| Formula | System | Theory | Remark | Initial-state Zn 1s binding-energy shift (relative to its element's mean in the defect-free film) [eV] | Initial-state Zn 1s binding-energy shift (relative to the same atom without the defect) [eV] |
|---|---|---|---|---|---|
| amorphous In-Ga-Zn oxide (In:Ga:Zn = 1:3:2) | Zn atom (bonded to 4 O and 1 H; to 5 O without the defect; 1.85 Å from the defect) at an O vacancy with one H 3.9 Å away (charge -1; as H on metal; the missing O was bonded to 1 Ga and 3 Zn; the metals nearest to the vacant site are Ga at 1.6 Å, Zn at 1.6 Å, Ga at 2.0 Å, Ga at 3.2 Å and Ga at 3.3 Å) | r²SCAN | not checked against measurements; a learned potential made the glass; it may ionize in a larger cell; metals trap two of the electrons, and in HSE06 such forms are almost never as stable as charge +1; without the cell's charged background, about 0.2 eV higher per unit of positive charge; with the core hole its sign may differ | -0.02 | 0.15 |
| low-density amorphous InGaZnO₄ (5.24 g/cm³) | Zn atom (bonded to 4 O; 3.94 Å from the defect) at an O vacancy with one H 3.1 Å away (charge -1; as H on metal; the missing O was bonded to 1 In, 2 Ga and 1 Zn; the metals nearest to the vacant site are Zn at 1.6 Å, In at 2.0 Å, Ga at 2.3 Å, In at 3.2 Å and Ga at 3.4 Å) | r²SCAN | not checked against measurements; a learned potential made the glass; it may ionize in a larger cell; metals trap two of the electrons, and in HSE06 such forms are almost never as stable as charge +1; without the cell's charged background, about 0.2 eV higher per unit of positive charge; with the core hole its sign may differ | 0.02 | 0.19 |
| indium zinc oxide (amorphous, 1 In per 5 Zn) | Zn atom (bonded to 4 O; 2.89 Å from the defect) at two interstitial H from a split H2 (charge 0; as one H on metal and a hydroxyl; the metals nearest to either H are Zn at 1.7 Å, Zn at 1.7 Å, Zn at 2.3 Å, Zn at 2.4 Å and Zn at 2.6 Å) | r²SCAN | not checked against measurements; a learned potential made the glass; with the core hole its sign may differ | 0.19 | 0.14 |
| amorphous In-Zn oxide (In:Zn = 1:2) | Zn atom (bonded to 4 O; 1.89 Å from the defect) at an O vacancy (charge +2; the missing O was bonded to 2 In and 2 Zn; nearest metals Zn at 1.9 Å, In at 1.9 Å, Zn at 2.0 Å, In at 2.5 Å and Zn at 3.0 Å) | r²SCAN | not checked against measurements; a learned potential made the glass; without the cell's charged background, about 0.2 eV higher per unit of positive charge; with the core hole its sign may differ | 0.39 | 0.36 |
| amorphous mixed oxide of indium, gallium and zinc in the atomic proportions 3:1:2 | Zn atom (bonded to 4 O and 1 H; to 4 O without the defect; 2.05 Å from the defect) at an O vacancy holding one H (charge -1; as H on metal; the missing O was bonded to 1 In and 3 Zn; nearest metals Zn at 1.7 Å, Zn at 1.9 Å, In at 2.0 Å, Zn at 2.1 Å and Zn at 3.3 Å) | r²SCAN | not checked against measurements; a learned potential made the glass; it may ionize in a larger cell; metals trap two of the electrons, and in HSE06 such forms are almost never as stable as charge +1; without the cell's charged background, about 0.2 eV higher per unit of positive charge; with the core hole its sign may differ | 0.21 | 0.10 |
| amorphous Ga-Zn oxide (Ga:Zn = 1:1) | Zn atom (bonded to 4 O; 3.18 Å from the defect) at interstitial H (charge -1; as H on metal; nearest metals Zn at 1.7 Å, Ga at 1.8 Å, Zn at 3.1 Å, Zn at 3.2 Å and Ga at 3.2 Å) | r²SCAN | not checked against measurements; a learned potential made the glass; usually not the lowest form at this charge; without the cell's charged background, about 0.2 eV higher per unit of positive charge; with the core hole its sign may differ | -0.12 | -0.33 |
| gallium zinc oxide (amorphous, 2 Ga per 1 Zn) | Zn atom (bonded to 4 O and 1 H; to 4 O without the defect; 1.98 Å from the defect) at an O vacancy with one H 3.5 Å away (charge -1; as H on metal; the missing O was bonded to 2 Ga and 1 Zn; the metals nearest to the vacant site are Ga at 1.3 Å, Ga at 1.8 Å, Zn at 2.1 Å, Ga at 3.2 Å and Ga at 3.5 Å) | r²SCAN | not checked against measurements; a learned potential made the glass; metals trap two of the electrons; without the cell's charged background, about 0.2 eV higher per unit of positive charge; with the core hole its sign may differ | -0.04 | 0.06 |
| gallium zinc oxide (amorphous, 1 Ga per 2 Zn) | Zn atom (bonded to 4 O; 3.38 Å from the defect) at an O vacancy (charge 0; the missing O was bonded to 3 Ga and 1 Zn; nearest metals Ga at 1.6 Å, Ga at 1.7 Å, Ga at 2.1 Å, Zn at 2.4 Å and Ga at 3.1 Å) | r²SCAN | not checked against measurements; a learned potential made the glass; with the core hole its sign may differ | -0.20 | 0.12 |